{"compound": "substitutional Cl on the O site in amorphous In-Zn-O (In:Zn = 1:3)", "method": "DD-PBE0", "remark": "a learned potential made the glass; not checked against measurements", "standard deviation across sites of the reaction energy ΔE for V_O (q = 0) + ½Cl2 → filled vacancy (q = +1) at E_F = E_CBM [eV]": 0.63, "standard deviation across sites of the reaction energy ΔE for V_O (q = +2) + ½Cl2 → filled vacancy (q = +1) at E_F = E_CBM [eV]": 0.73}
{"compound": "substitutional F on the O site in amorphous In-Zn-O (In:Zn = 1:1)", "method": "HISS", "remark": "a learned potential made the glass; not checked against measurements; the sites that gave a value needn't be typical", "standard deviation across sites of the reaction energy ΔE for V_O (q = 0) + ½F2 → filled vacancy (q = +1) at E_F = E_CBM [eV]": 0.43}
{"compound": "substitutional Cl on the O site in amorphous In-Ga-O (In:Ga = 3:1)", "method": "r²SCAN", "remark": "a learned potential made the glass; not checked against measurements; the sites that gave a value needn't be typical", "standard deviation across sites of the reaction energy ΔE for V_O (q = 0) + ½Cl2 → filled vacancy (q = +1) at E_F = E_CBM [eV]": 0.30}
{"compound": "nitrogen-on-oxygen substitutional defect in amorphous indium-gallium-zinc oxide (In:Ga:Zn molar ratio of 1:2:1)", "method": "HSE06 (relaxed in HSE06)", "remark": "a learned potential made the glass; not checked against measurements, and a related check on crystals missed; the sites that gave a value needn't be typical", "standard deviation across sites of the reaction energy ΔE for V_O (q = 0) + ½N2 → filled vacancy (q = -1) at E_F = E_CBM [eV]": 0.35, "standard deviation across sites of the reaction energy ΔE for V_O (q = +2) + ½N2 → filled vacancy (q = -1) at E_F = E_CBM [eV]": 0.59}
{"compound": "fluorine-on-oxygen substitutional defect in amorphous indium-gallium-zinc oxide (In:Ga:Zn molar ratio of 4:2:3)", "method": "r²SCAN", "remark": "a learned potential made the glass; not checked against measurements; the sites that gave a value needn't be typical", "standard deviation across sites of the reaction energy ΔE for V_O (q = +2) + ½F2 → filled vacancy (q = +1) at E_F = E_CBM [eV]": 0.29}
{"compound": "substitutional fluorine impurity (F_O) in low-density (5.53 g cm⁻³) amorphous InGaZnO4", "method": "r²SCAN", "remark": "a learned potential made the glass; not checked against measurements", "standard deviation across sites of the reaction energy ΔE for V_O (q = 0) + ½F2 → filled vacancy (q = +1) at E_F = E_CBM [eV]": 0.27, "standard deviation across sites of the reaction energy ΔE for V_O (q = +2) + ½F2 → filled vacancy (q = +1) at E_F = E_CBM [eV]": 0.46}
{"compound": "N on O's site in amorphous In-Ga-Zn oxide (In:Ga:Zn = 4:1:1)", "method": "HISS", "remark": "a learned potential made the glass; not checked against measurements, and a related check on crystals missed; only 7 of 14 sites gave a value; the sites that gave a value needn't be typical", "standard deviation across sites of the reaction energy ΔE for V_O (q = 0) + ½N2 → filled vacancy (q = -1) at E_F = E_CBM [eV]": 0.57}
{"compound": "nitrogen-on-oxygen substitutional defect in amorphous indium-gallium-zinc oxide (In:Ga:Zn molar ratio of 2:1:3)", "method": "HISS", "remark": "a learned potential made the glass; not checked against measurements, and a related check on crystals missed; the sites that gave a value needn't be typical", "standard deviation across sites of the reaction energy ΔE for V_O (q = 0) + ½N2 → filled vacancy (q = -1) at E_F = E_CBM [eV]": 0.51, "standard deviation across sites of the reaction energy ΔE for V_O (q = +2) + ½N2 → filled vacancy (q = -1) at E_F = E_CBM [eV]": 0.75}
{"compound": "chlorine-on-oxygen substitutional defect in amorphous indium-gallium-zinc oxide (In:Ga:Zn molar ratio of 2:1:1)", "method": "HISS", "remark": "a learned potential made the glass; not checked against measurements", "standard deviation across sites of the reaction energy ΔE for V_O (q = 0) + ½Cl2 → filled vacancy (q = +1) at E_F = E_CBM [eV]": 0.51, "standard deviation across sites of the reaction energy ΔE for V_O (q = +2) + ½Cl2 → filled vacancy (q = +1) at E_F = E_CBM [eV]": 0.74}
{"compound": "nitrogen-on-oxygen substitutional defect in amorphous indium-gallium-zinc oxide (In:Ga:Zn molar ratio of 5:1:6)", "method": "HSE06", "remark": "a learned potential made the glass; not checked against measurements, and a related check on crystals missed", "standard deviation across sites of the reaction energy ΔE for V_O (q = 0) + ½N2 → filled vacancy (q = -1) at E_F = E_CBM [eV]": 0.35, "standard deviation across sites of the reaction energy ΔE for V_O (q = +2) + ½N2 → filled vacancy (q = -1) at E_F = E_CBM [eV]": 0.59}
{"compound": "N on O's site in amorphous In-Zn oxide (In:Zn = 1:5)", "method": "HISS", "remark": "a learned potential made the glass; not checked against measurements, and a related check on crystals missed; the sites that gave a value needn't be typical", "standard deviation across sites of the reaction energy ΔE for V_O (q = 0) + ½N2 → filled vacancy (q = -1) at E_F = E_CBM [eV]": 0.45, "standard deviation across sites of the reaction energy ΔE for V_O (q = +2) + ½N2 → filled vacancy (q = -1) at E_F = E_CBM [eV]": 0.82}
{"compound": "chlorine-on-oxygen substitutional defect in amorphous indium-gallium-zinc oxide (In:Ga:Zn molar ratio of 1:1:2)", "method": "r²SCAN", "remark": "a learned potential made the glass; not checked against measurements", "standard deviation across sites of the reaction energy ΔE for V_O (q = +2) + ½Cl2 → filled vacancy (q = +1) at E_F = E_CBM [eV]": 0.64}